Computed values

According to r2SCAN meta-GGA, monoclinic Ti$_{2}$VC$_{2}$(001) surface in C2/m, no. 12 (film thickness 16.6 Å) has an electronic density of states near the Fermi level (within about 0.2 eV) of 0.620 states/eV per atom. At the HSE06 hybrid DFT level, monoclinic AuAg$_{3}$(010) surface in C2/m, no. 12 (film thickness 5.7 Å) shows an electronic density of states near the Fermi level (within about 0.2 eV) of 0.287 states/eV per atom. According to HSE06 hybrid DFT, hexagonal TiTaAl(10$\bar{1}$0) surface in P6$_{3}$/mmc, no. 194 (film thickness 7.9 Å) has an electronic density of states near the Fermi level (within about 0.2 eV) of 0.607 states/eV per atom. At the r2SCAN meta-GGA level, cubic V$_{4}$SbSe$_{8}$(001) surface in F$\bar{4}$3m, no. 216 (film thickness 10.2 Å) shows an electronic density of states near the Fermi level (within about 0.2 eV) of 0.342 states/eV per atom, a DOS spin polarization near E$_{F}$ of 66.87 % and a largest local spin magnetic moment μ$_{spin}$ of 2.007 μ_B. At the HSE06 hybrid DFT level, tetragonal Sc$_{2}$Ti$_{2}$Sn$_{2}$O(100) surface in I4/mmm, no. 139 (film thickness 4.1 Å) shows an electronic density of states near the Fermi level (within about 0.2 eV) of 0.362 states/eV per atom. At the r2SCAN meta-GGA level, the (110) surface of PtNi2CuAl2 in P4mm (4.1 Å film) shows an electronic density of states near the Fermi level (within about 0.2 eV) of 0.705 states/eV per atom. According to r²SCAN+SOC, monoclinic Au$_{4}$Ag$_{3}$In$_{2}$(001) surface in C2/m, no. 12 (film thickness 8.4 Å) has an electronic density of states near the Fermi level (within about 0.2 eV) of 0.371 states/eV per atom. According to HSEsol, monoclinic La$_{2}$PdNiCu(001) surface in P2$_{1}$/m, no. 11 (film thickness 14.0 Å) has an electronic density of states near the Fermi level (within about 0.2 eV) of 0.489 states/eV per atom. At the DFT-LDA level, tetragonal NpPd$_{2}$Ge$_{2}$(100) surface in I4/mmm, no. 139 (film thickness 6.2 Å) shows an electronic density of states near the Fermi level (within about 0.2 eV) of 2.396 states/eV per atom and a DOS spin polarization near E$_{F}$ of 74.85 %. At the DFT-LDA level, a sheet of TaSSe in R3m (2 layers) shows an electronic density of states near the Fermi level (within about 0.2 eV) of 0.797 states/eV per atom. At the r2SCAN meta-GGA level, the (100) surface of MgHf2In3 in Cmmm (6.2 Å film) shows an electronic density of states near the Fermi level (within about 0.2 eV) of 0.594 states/eV per atom. According to MS1, orthorhombic Sc$_{2}$ZrNiAu$_{2}$Al$_{3}$ in Amm2, no. 38 has an electronic density of states near the Fermi level (within about 0.2 eV) of 0.417 states/eV per atom. According to DFT (PBEsol), orthorhombic Ag$_{2}$Nb$_{3}$Se$_{6}$Te(010) surface in Amm2, no. 38 (film thickness 15.2 Å) has an electronic density of states near the Fermi level (within about 0.2 eV) of 0.214 states/eV per atom. According to WC, rhombohedral RuNi$_{2}$Cu$_{2}$ in R$\bar{3}$m, no. 166 has an electronic density of states near the Fermi level (within about 0.2 eV) of 0.883 states/eV per atom. At the optB88-vdW level, tetragonal MgNb$_{2}$Rh$_{3}$(101) surface in P4/mmm, no. 123 (film thickness 11.2 Å) shows an electronic density of states near the Fermi level (within about 0.2 eV) of 0.777 states/eV per atom. At the DFT (PBEsol) level, tetragonal Pt$_{4}$Cu$_{3}$(100) surface in I4/mmm, no. 139 (film thickness 6.8 Å) shows an electronic density of states near the Fermi level (within about 0.2 eV) of 0.958 states/eV per atom.